an unsupported w-ZnO(10-10) film (P6_3mc, 6 cation layers) (bare) was studied in one-shot HSE06 on r²SCAN+rVV10 orbitals and geometries (remark: this method missed its lab check; the k-mesh can miss a band edge), where its ionisation energy (from the bulk band edge, mean of both faces) equals 7.32 eV. Within transition-state theory on r²SCAN+rVV10, the reaction Et2S → C2H5S* + C2H5* (Et2S = diethyl sulfide) on clean (100)-oriented TiN surface (1.16 nm² cell, gas at 10 Pa) (remark: this method missed its lab check on sticking probabilities; the product can fall back, so it assumes a further step that takes 1 s) is found to have a log10 of the net rate per site in s⁻¹, ignoring competing reactions (150 °C) of 1.4, a log10 of the net rate per site in s⁻¹, ignoring competing reactions (250 °C) of 1.5, a log10 of the net rate per site in s⁻¹, ignoring competing reactions (350 °C) of 0.9 and a log10 of the net rate per site in s⁻¹, ignoring competing reactions (450 °C) of -0.8.